Simulation summary

Y4GaAlSb6 (Pm) by r²SCAN => formation energy -0.70 eV/atom
InN3Sc2 (#71) by rev-vdW-DF2 (remark: doubtful: it includes the strain energy of another functional's geometry) => formation energy -1.32 eV/atom